First-principles data

C5H6N4 (No. 2) was studied in r2SCAN+rVV10, where its B/G equals 1.94, its longitudinal wave speed cL equals 4.16 km/s, its transverse acoustic velocity equals 2.30 km/s, its mean sound speed equals 2.56 km/s, its Debye temperature θD equals 368 K and its minimum lattice thermal conductivity equals 1.1 W/m·K.

NbSiTc (No. 189) was studied in r²SCAN, where its plasma energy ħω_p equals 2.75 eV, its root-mean-square Fermi velocity equals 2.27 ×10⁵ m/s, its ρλ equals 16.8 ×10⁻¹⁶ Ω m², its min. plasma freq. equals 2.21 eV, its largest intraband plasma frequency equals 3.60 eV and its best-axis ρλ equals 12.0 ×10⁻¹⁶ Ω m².

AgBaMgSb2 (No. 119) was studied in r2SCAN+rVV10, where its color coordinate L* equals 70, its CIELAB a* equals -1, its colour coordinate b* equals -7 and its C* equals 7.

Within r2SCAN+rVV10, Tl2SrCdCl6 (R-3) is found to have an electron density-of-states effective mass of 1.7 m_e, an electron effective density of states (Nc) at room temperature of 5.7e+19 cm⁻³, an energy difference between the first and second conduction bands of 0.24 eV, a mh* of 2.7 m_e, a valence band DOS mass of 2.4 m_e and a valence-band effective DOS at room temperature of 9.5e+19 cm⁻³.

Within r2SCAN+rVV10, AcHS2 (No. 14) is found to have a number of electrons in occupied 6d states per Ac atom of 1.7, a number of electrons in occupied 5f states per Ac atom of 0.4, an occupied Ac 5f band center relative to the valence band maximum of -1.84 eV, a number of electrons in occupied 1s states per H atom of 0.6, an occupied H 1s band center relative to the valence band maximum of -4.64 eV and a number of electrons in occupied 3p states per S atom of 4.6.

Within HSE, BaPa2O6 (P-3m1) is found to have a calculated bandgap energy of 4.90 eV.

Within r²SCAN, AgZn16Zr2 (No. 160) is found to have a Zr 4d projected DOS at the Fermi level (states/eV per Zr atom) of 0.93, an Ag 4d projected DOS at the Fermi level (states/eV per Ag atom) of 0.024 and a Zn 3d projected DOS at the Fermi level (states/eV per Zn atom) of 0.005.

Within r²SCAN, CaIn2Y3 (No. 51) is found to have a log-log slope of magnetic moment versus volume of 0.52 and a bulk modulus B of 50.6 GPa.

Au4CuSn (No. 47) was studied in r²SCAN, where its imaginary part of the dielectric constant due to interband transitions at 3 eV equals 8.0 and its imaginary part of the dielectric constant due to interband transitions at 5 eV equals 5.3.

Within r²SCAN, CoGa2Ir2MnV2 (No. 115) is found to have a color coordinate L* of 76, a CIELAB a* of -1, a colour coordinate b* of -3 and a C* of 4.

Ba2Bi4In2La (No. 12) was studied in r2SCAN+rVV10, where its color coordinate L* equals 73, its CIELAB a* equals -2, its colour coordinate b* equals -3 and its C* equals 3.

HfPd2Zn3 (No. 99) was studied in r²SCAN, where its NN Pd–Zn separation equals 2.64 angstrom, its shortest Zn–Zn distance equals 2.66 angstrom and its NN Hf–Pd separation equals 2.82 angstrom.

Within r²SCAN, CoGa3Ir4 (No. 139) is found to have an unscreened intraband plasma energy of 4.70 eV, a minimum unscreened plasma energy over polarizations of 4.21 eV, a position of the lowest plasmon resonance of 20.29 eV, an αs (opaque sample) of 48 %, a T_vis of a 10 nm film of 22 % and an energy width ΔE of the hyperbolic window of 0.00 eV.

Within r2SCAN+rVV10, CuMnTe3Y (No. 63) is found to have a B/G of 1.85, a longitudinal wave speed cL of 2.71 km/s, a transverse acoustic velocity of 1.52 km/s, a mean sound speed of 1.69 km/s, a Debye temperature θD of 165 K and a minimum lattice thermal conductivity of 0.35 W/m·K.

Within r²SCAN, GaZn2 (No. 139) is found to have a plasma energy ħω_p of 9.45 eV, a root-mean-square Fermi velocity of 15.7 ×10⁵ m/s, a ρλ of 9.00 ×10⁻¹⁶ Ω m², a min. plasma freq. of 6.12 eV, a largest intraband plasma frequency of 10.74 eV and a best-axis ρλ of 7.03 ×10⁻¹⁶ Ω m².

Within r²SCAN, Na2Cu7O2(SeO3)4Cl4 (P-1) is found to have an effective hole mass along a direction 6° from the a axis of 6.5 m_e, a hole effective mass along a direction 14° from [111] of 9.1 m_e and a [01−1] hole mass of 27 m_e.